First-principles data

[AFQMC on cohesion (against r²SCAN)] InSrBaSbO6 (F-43m): auxiliary-field quantum Monte Carlo correction to the cohesive energy = 0.00 eV per atom
[AFQMC on cohesion (against r²SCAN)] Cd2OTe (I-42d): auxiliary-field quantum Monte Carlo correction to the cohesive energy = 0.02 eV per atom